Simulation summary

freestanding (-101)-oriented monoclinic ZrO2 (P21/c) thin film with a thickness of 12 cation layers, pristine surface; r2SCAN+rVV10 (remark: not checked against measurements); effective coordination number in cation layer 1 (counted from the surface, mean of both faces) 4.8; effective coordination number in cation layer 2 (counted from the surface, mean of both faces) 6.8; effective coordination number in cation layer 3 (counted from the surface, mean of both faces) 6.9; effective coordination number in cation layer 4 (counted from the surface, mean of both faces) 6.8; effective coordination number in cation layer 5 (counted from the surface, mean of both faces) 6.8; effective coordination number in cation layer 6 (counted from the surface, mean of both faces) 6.7